We ran r2SCAN with a full core hole on an O atom (neighbours Ga at 1.90 Å (which has 4 O), Ga at 2.02 Å (5 O), In at 2.03 Å (4 O), Zn at 2.36 Å (5 O)) in amorphous InGaZnO4 (cooled at 3 K/ps) (defect-free, quenched sample 5, 1 eV broadening, energy scale calibrated to ZnO's measured peak) (remark: not checked against measurements; a learned potential made the glass) and found that its O K-edge XAS peak cross-section (1st of 2 peaks) is 1.11 Mb and its O K-edge XAS peak cross-section (peak 2 of 2) is 0.55 Mb.